DFT results

* a Ga vacancy near the interface of pseudomorphic In0.5Ga0.5As on InP(001), 2.3 Å into the In0.5Ga0.5As from interface 1, at a site bonded to 4 As: HSE06 (remark: one site in one model; one charge is only metastable; the defect moves or rebonds away from this site; not converged with the cell's size; this method missed its lab check) 0/-1 trap level above the InP valence band edge 1.19 eV, trap level (0/-1) below EC of InP 0.13 eV